We ran HSE06 ΔSCF on r2SCAN+rVV10 geometries on an Al atom (bonded to 3 C, and to F of the surface) of intact adsorbed AlEt3 on β-Si3N4(0001) carrying 6.0 F nm⁻² and 6.0 NH nm⁻² (surface coverage 0.67 nm⁻²) (remark: not checked against measurements; at best metastable, as a reacted form is lower) and found that its core-level Al 2p3/2 binding-energy shift (relative to Al bonded to 3 C in gaseous AlEt3) is -1.26 eV.